Computed values

| Formula | Symmetry | Method | Volume [Å3/atom] |
|---|---|---|---|
| ZrTiWS7 | Pmma, #51 | r²SCAN+rVV10 | 24.0 |
| BaZrN2 | P4/nmm, #129 | r2SCAN | 18.3 |
| CoSc2VN4 | C2/m, #12 | r2SCAN | 11.4 |
| Mo2SiO7 | P4/mbm, #127 | r²SCAN+rVV10 | 11.9 |
| NiScAlS4 | Cc | r²SCAN+rVV10 | 17.7 |
| Cu2Zn3O4 | Pca21, #29 | r2SCAN | 12.0 |
| Sc2SnO4 | Pca21, #29 | r²SCAN+rVV10 | 14.0 |
| Cu4WSe5 | P2/c, #13 | r²SCAN+rVV10 | 21.0 |